First-principles data

thermal atomic layer deposition of ruthenium from Ru(acac)2(CO)2 and H2 on the Ru(10-15) surface, doses: 10 Pa for 2 s then 100 Pa for 10 s, with 5 s purges, acac: acetylacetonate | a mean-field microkinetic model on r2SCAN+rVV10//rev-vdW-DF2 (worse than guessing on published processes) (remark: this model missed its lab check; every site acts as a step edge in the model; the precursor already loosens a ligand as it lands; the model has no sink for the precursor's carbon, so any that stays limits growth; self-limited growth, with solid C favoured; not yet steady) | net Ru growth per cycle at 200 °C: 0.17 atoms/nm²